First-principles data

With ωB97M-V//ωB97X-D3(BJ), we obtain for the gas-phase DEA pathway of Co(CO)2(NO)(NH3) with Co(CO)2(NO)⁻ as the ionic fragment and NH3 as the neutral fragment (remark: not checked against measurements; spin-contaminated) a thermochemical threshold at 0 K of -0.64 eV.